With r²SCAN, we obtain for GaN (P63mc) at a doping level of 1.2×10²¹ cm⁻³ (2.78% substitution of N by Bi) (periodic array of neutral dopants, at the undoped r2SCAN lattice, site symmetry 3m) (remark: not checked against measurements) a mean nearest-neighbour distance of bismuth of 2.391 Å, a minimum nearest-neighbor bond length d_min of Bi of 2.385 Å, a maximum nearest-neighbor (NN) distance d_max of Bi of 2.408 Å, a deviation of the bismuth position from the ideal site of 0.13 Å and an average nearest-neighbor distance of the replaced atom in the undoped crystal of 1.948 Å.